DFT results

ScZr3Zn8 (space group P3m1), neutral vacancy on the zirconium sublattice (next to 1 Sc, 12 Zn and 3 Zr), pure-element reservoirs, 36-atom supercell by SG4 (remark: doubtful: it includes the strain energy of another functional's geometry) -> defect formation enthalpy ΔH_f 2.02 eV
chalcopyrite ZnSiP2 (space group I-42d), chlorine dopant on a phosphorus site, sublattice concentration 1/16 by r2SCAN -> calculated maximum bandgap in the neighbourhood of the Fermi energy 0.815 eV, calculated occupied-unoccupied gap 0.575 eV [experiment: undoped ZnSiP2 (chalcopyrite, I-42d): band gap 2.07 eV (pseudodirect)]
HfCo5 (space group F-43m), neutral vacancy on the cobalt sublattice (16-fold site), 24-site supercell by HISS -> DOS near E_F (about ±0.4 eV) 0.286 states/eV per atom
YCu3Ga2 (space group P63/mmc), neutral vacancy on the copper sublattice (7-fold site), pure-element reservoirs, 36-atom supercell by HSE06 (remark: doubtful: it includes the strain energy of another functional's geometry) -> defect formation enthalpy ΔH_f 0.57 eV
cubic SrTiO3, hydrogen dopant on an oxygen site, sublattice concentration 1/24 by PBEsol -> substitution energy E_sub 4.00 eV
SnGeSe2 (space group Cm) by optB88-vdW (remark: doubtful: the k-points may have missed a band edge, or a crossing of bands) -> calculated occupied-unoccupied gap 0.128 eV
La2Pd2O5 (space group P42/m), indium dopant on a palladium site, sublattice concentration 1/8 by r2SCAN -> substitution energy E_sub -0.33 eV
Hf2Co6B, (111) slab, thickness t ≈ 9 Å (ordered-cell indices), Fe substitution at the outermost Co sites by HSE06 -> DOS near E_F (about ±0.2 eV) 0.250 states/eV per atom, spin polarization around the Fermi energy -47.02 %, largest on-site spin moment 2.831 Bohr magnetons
Rh3Ru4Ti (space group Pmm2) by r2SCAN (remark: doubtful: it includes the strain energy of another functional's geometry) -> enthalpy of formation -0.16 eV per atom
Zr2TiMo3N6 (space group P312), oxygen dopant on a nitrogen site, sublattice concentration 1/18 by PBEsol -> substitution energy E_sub -1.65 eV
CaRuRhAs2(100) surface (space group I-4m2), t_film = 4.1 Å by r2SCAN -> calculated band-gap energy 0.00 eV
La3Pd2Sn4(010) surface (space group C2/m), t_film = 7.0 Å by PBEsol -> DOS near E_F (about ±0.2 eV) 0.964 states/eV per atom